Simulation summary

When a neutral B interstitial in SrMg8Ir4 (I4/mmm) (52-atom cell) is calculated with optB88-vdW (remark: doubtful: the cells may differ in a second way, such as a distortion that only some of them made, so their differences needn't come from the stated change), the density of states within about 0.4 eV of the Fermi level is 0.574 states/eV per atom.
When a neutral Y-on-Au antisite (Y(Au)) (next to 3 Au, 5 Ga and 2 Y) in triclinic Ga2Au3Y (P-1) (24-atom cell) is calculated with DFT-PBEsol, the density of states within about 0.4 eV of the Fermi level is 0.402 states/eV per atom.
We ran DFT-r2SCAN on rhombohedral SnIn6Ag12 (R-3) and found that its density of states within about 0.4 eV of the Fermi level is 0.312 states/eV per atom.
When Zn substituting for Al (8-fold site) in HfNi4Al3 (R-3m) (1 in 12) is calculated with DFT-r2SCAN, the density of states within about 0.4 eV of the Fermi level is 0.509 states/eV per atom.
When a neutral Pt-on-Hf antisite (Pt(Hf)) in tetragonal BiPt9Hf2 (P4/mmm) (24-atom cell) is calculated with r2SCAN+SOC, the density of states within about 0.4 eV of the Fermi level is 0.566 states/eV per atom.
We ran DFT-r2SCAN on trigonal InNbHfC (P-3m1) and found that its density of states within about 0.4 eV of the Fermi level is 0.324 states/eV per atom.
We ran DFT-PBEsol on a neutral Mg vacancy (site 3 of 5) in Mg14InSn (P4/mmm) (32-atom cell) and found that its density of states within about 0.4 eV of the Fermi level is 0.416 states/eV per atom.
We ran DFT-r2SCAN on a neutral Zn vacancy in Sc4ZnS2 (Cmcm) (28-atom cell) and found that its density of states within about 0.4 eV of the Fermi level is 0.659 states/eV per atom.
When Ga substituting for Sn (site 4 of 6) in AuCuInSn3 (P3m1) (1 in 18) is calculated with DFT-HSE06, the density of states within about 0.4 eV of the Fermi level is 0.334 states/eV per atom.
We ran DFT-r2SCAN on Ni substituting for Ir (site 5 of 5) in Ir5Co9 (P3m1) (6.67% Ni) and found that its density of states within about 0.4 eV of the Fermi level is 0.866 states/eV per atom, its spin polarisation near the Fermi level is -34.34 %, its net spin moment of the cell is 58.13 μB and its largest spin moment on one atom is 2.025 μB.
When a neutral Au vacancy in AuCu3 (I4/mmm) (32-atom cell) is calculated with r2SCAN+SOC, the density of states within about 0.4 eV of the Fermi level is 0.296 states/eV per atom.
We ran r2SCAN+D3(BJ)-ATM+SOC on tetragonal Al7AgLa2 (P-4m2) and found that its density of states within about 0.4 eV of the Fermi level is 0.324 states/eV per atom.
We ran r2SCAN+SOC on Pb replacing Cu (Pb(Cu)) in tetragonal CuO (P4_2/mmc) (25% Pb) and found that its density of states within about 0.4 eV of the Fermi level is 0.415 states/eV per atom.
When a neutral Zr vacancy (V(Zr)) (site 1 of 2) in triclinic ZnZr8N4 (P-1) (26-atom cell) is calculated with DFT-r2SCAN, the density of states within about 0.4 eV of the Fermi level is 0.586 states/eV per atom.
We ran DFT-r2SCAN on Pd substituting for Ni (site 1 of 3) in Ni3Bi2Se2 (C2/m) (1 in 12) and found that its density of states within about 0.4 eV of the Fermi level is 0.333 states/eV per atom.
We ran DFT-r2SCAN on a neutral S-on-Ag antisite (S(Ag)) in tetragonal CuAgPS4 (I-4) (35-atom cell) and found that its density of states within about 0.4 eV of the Fermi level is 0.509 states/eV per atom.
We ran DFT-HSE06 on Ta3CrC4 (P4/mmm) and found that its density of states within about 0.4 eV of the Fermi level is 0.240 states/eV per atom, its spin polarisation near the Fermi level is 16.40 % and its largest spin moment on one atom is 2.483 μB.
When tetragonal Sn2Ta (I4/mcm) is calculated with r2SCAN+SOC, the density of states within about 0.4 eV of the Fermi level is 0.525 states/eV per atom.
We ran DFT (LDA) on a neutral H interstitial defect (H(i)) in hexagonal InAu2Sr (P6_3/mmc) (32-atom cell) and found that its density of states within about 0.4 eV of the Fermi level is 0.427 states/eV per atom.
We ran DFT-HSE06 on W replacing Y (W(Y)) in CaC2-type YC2 (1 in 16) and found that its density of states within about 0.4 eV of the Fermi level is 0.208 states/eV per atom.
When In substituting for Ag in Sr2YAg2 (P4/mbm) (1 in 12) is calculated with DFT-HSE06, the density of states within about 0.4 eV of the Fermi level is 0.696 states/eV per atom.
We ran rev-vdW-DF2 on Br substituting for Se (site 1 of 3) in Pt2SSe3 (P3m1) (8.33% Br) and found that its density of states within about 0.4 eV of the Fermi level is 0.329 states/eV per atom.
When tetragonal CuNi6Co (P4/mmm) is calculated with rev-vdW-DF2, the density of states within about 0.4 eV of the Fermi level is 1.301 states/eV per atom, the spin polarisation near the Fermi level is -60.26 % and the largest spin moment on one atom is 1.708 μB.
We ran DFT-PBEsol on tetragonal Ni4TiP2 (P4_2/mnm) and found that its density of states within about 0.4 eV of the Fermi level is 0.754 states/eV per atom.
When orthorhombic VW3S6Se2 (Imm2) is calculated with TM, the density of states within about 0.4 eV of the Fermi level is 0.315 states/eV per atom.
When Ca replacing Mg (Ca(Mg)) (12-fold site) in hexagonal Zn4Mg6Sr (P-6m2) (1 in 18) is calculated with DFT-PBEsol, the density of states within about 0.4 eV of the Fermi level is 0.404 states/eV per atom.
When Sn replacing Si (Sn(Si)) (3-fold site) in monoclinic CuLa2Si2 (C2/m) (1 in 12) is calculated with DFT-HSE06, the density of states within about 0.4 eV of the Fermi level is 0.480 states/eV per atom.
When Br replacing S (Br(S)) in 1T-VS2 (P-3m1) (1 in 18) is calculated with HSE06+D3(BJ), the density of states within about 0.4 eV of the Fermi level is 0.127 states/eV per atom, the spin polarisation near the Fermi level is 90.78 %, the net spin moment of the cell is 10 μB and the largest spin moment on one atom is 1.435 μB.
We ran DFT-PBEsol on Pb replacing Sn (Pb(Sn)) in hexagonal SnNiLa3 (P6_3/mmc) (1 in 6) (remark: doubtful: the cells may differ in a second way, such as a distortion that only some of them made, so their differences needn't come from the stated change) and found that its density of states within about 0.4 eV of the Fermi level is 1.026 states/eV per atom.
We ran GAM on O substituting for N in Zr2TiMo3N6 (P312) (1 in 18) (remark: doubtful: the cells may differ in a second way, such as a distortion that only some of them made, so their differences needn't come from the stated change) and found that its density of states within about 0.4 eV of the Fermi level is 0.349 states/eV per atom.
We ran DFT-PBEsol on Fe replacing Cu (Fe(Cu)) (next to 10 Cu and 2 In) in cubic InCu7 (Fm-3m) (1 in 28) and found that its density of states within about 0.4 eV of the Fermi level is 0.335 states/eV per atom, its spin polarisation near the Fermi level is -15.99 % and its largest spin moment on one atom is 2.521 μB.
We ran DFT-PBEsol on a neutral Ti-on-Zr antisite (site 3 of 4) in Zr5Ti3N4 (Pmm2) (36-atom cell) and found that its density of states within about 0.4 eV of the Fermi level is 0.555 states/eV per atom.